amorphous W55Ir40Pt5 alloy by r2SCAN (remark: a learned potential made the glass) → density 19.81 g/cm^3, mean coordination 12.0, mean bond length ⟨d⟩ 2.795 angstrom, E_form 0.0761 eV atom⁻¹
a-TiO2 by r2SCAN with HSE06's shift (remark: a learned potential made the glass) → calculated optical gap E_opt from Tauc extrapolation 3.94 eV, optical constant n at 633 nm 2.464
amorphous As60S40 by r2SCAN+D3 (remark: a learned potential made the glass) → E_form 0.00230 eV atom⁻¹
a-Sb39Ge7Te54 by r2SCAN (remark: a learned potential made the glass) → dielectric constant κ (static) 34.3
amorphous Co68B32 by r2SCAN (remark: a learned potential made the glass) → density 8.026 g/cm^3, mean coordination 11.9, mean bond length ⟨d⟩ 2.334 angstrom, E_form -0.0226 eV atom⁻¹
amorphous 42La2O3–26.1Al2O3–31.9HfO2 (mol%) by r2SCAN with HSE06's shift (remark: a learned potential made the glass) → calculated optical gap E_opt from Tauc extrapolation 5.54 eV, optical constant n at 633 nm 1.956
amorphous Zr67Cu28Ti5 alloy by r2SCAN (remark: a learned potential made the glass) → density 6.843 g/cm^3, mean coordination 12.2, mean bond length ⟨d⟩ 3.032 angstrom, E_form 0.0209 eV atom⁻¹
a-C75B20Si5 (2.945 g/cm3) by r2SCAN+rVV10 (remark: a learned potential made the glass) → Young's modulus of elasticity 507 GPa, mean coordination 3.86, mean bond length ⟨d⟩ 1.603 angstrom, E_form 0.518 eV atom⁻¹, pressure (−Tr(σ)/3) 9.0 GPa
amorphous 69.5SiO2–19.8B2O3–10.8TiO2 (mol%) by r2SCAN (remark: a learned potential made the glass) → dielectric constant κ (static) 4.08
amorphous 77Ta2O5–23ZrO2 (mol%) by r2SCAN+rVV10 (remark: a learned potential made the glass) → density 7.261 g/cm^3, mean bond length ⟨d⟩ 1.978 angstrom, E_form -3.09 eV atom⁻¹
amorphous Co40Fe35Nb17B8 alloy by r2SCAN (remark: a learned potential made the glass) → density 8.232 g/cm^3, mean coordination 12.3, mean bond length ⟨d⟩ 2.579 angstrom, E_form 0.0642 eV atom⁻¹
amorphous La50Zr36Sc14 oxide by r2SCAN+rVV10 (remark: a learned potential made the glass) → density 5.768 g/cm^3, Young's modulus of elasticity 106 GPa, average number of nearest neighbors per cation 6.52, mean bond length ⟨d⟩ 2.314 angstrom, E_form -3.73 eV atom⁻¹